[r2SCAN+U] ZnV0.5Fe1.5O4 [Fd-3m], random alloy: mean sizes of spin moments in atomic spheres (Fe) = 3.99 μB, mean sizes of spin moments in atomic spheres (V) = 1.50 μB, mean sizes of spin moments in atomic spheres (O) = 0.14 μB
[r2SCAN+U] Ta2V0.667Ni0.333O6 [P42/mnm], chemically disordered alloy: mean sizes of spin moments in atomic spheres (Ni) = 1.72 μB, mean sizes of spin moments in atomic spheres (V) = 2.14 μB
[r2SCAN] Ti0.25Mn0.75B2 [P6/mmm], random alloy: mean sizes of spin moments in atomic spheres (Mn) = 2.92 μB, mean sizes of spin moments in atomic spheres (Ti) = 0.08 μB
[r2SCAN+U] (MnxCa1−x)2SiO4 (x = 0.75) [Pnma], chemically disordered alloy: mean sizes of spin moments in atomic spheres (Mn) = 4.25 μB
[r2SCAN+U] CaV0.75Zr0.25O3 [Pnma], random alloy: mean sizes of spin moments in atomic spheres (V) = 0.76 μB
[r2SCAN] CuWxMo1−xO4 (x = 0.875) [P-1], chemically disordered alloy: mean sizes of spin moments in atomic spheres (Cu) = 0.68 μB, mean sizes of spin moments in atomic spheres (O) = 0.05 μB
[r2SCAN] Co21Ga1.5Hf0.5B6 [Fm-3m], chemically disordered alloy: mean sizes of spin moments in atomic spheres (Co) = 1.37 μB, mean sizes of spin moments in atomic spheres (Hf) = 0.16 μB, mean sizes of spin moments in atomic spheres (B) = 0.09 μB
[r2SCAN+U] CaVxFe1−xO3 (x = 0.5) [Pnma], chemically disordered alloy: mean sizes of spin moments in atomic spheres (Fe) = 3.89 μB, mean sizes of spin moments in atomic spheres (O) = 0.07 μB
[r2SCAN+U] CaFexMg1−xSi2O6 (x = 0.75) [C2/c], chemically disordered alloy: mean sizes of spin moments in atomic spheres (Fe) = 3.45 μB
[r2SCAN] VxMn1−xB (x = 0.733) [Cmcm], chemically disordered alloy: mean sizes of spin moments in atomic spheres (V) = 0.05 μB, mean sizes of spin moments in atomic spheres (Mn) = 2.19 μB
[r2SCAN+U] LaTixGa1−xO3 (x = 0.25) [Pnma], chemically disordered alloy: mean sizes of spin moments in atomic spheres (Ti) = 0.65 μB
[r2SCAN] Ni1−xPdx (x = 0.746) [Fm-3m], chemically disordered alloy: mean sizes of spin moments in atomic spheres (Pd) = 0.30 μB, mean sizes of spin moments in atomic spheres (Ni) = 1.16 μB